Q: What does r2SCAN molecular dynamics give for the recoil ejection of H from the surface of initially clean W(110) surface with H at a coverage of 1.2 × 10¹⁴ cm⁻² (momentum imparted along the outward normal to the topmost atom, H, held to the surface by 3 H-W bonds, 0.85 nm² surface cell at 0 K) (remark: this method missed its lab check on differences between elements' cohesive energies)?
A: The threshold recoil energy is 3.19 eV and the threshold recoil energy as a multiple of the removal energy without relaxation is 1.01.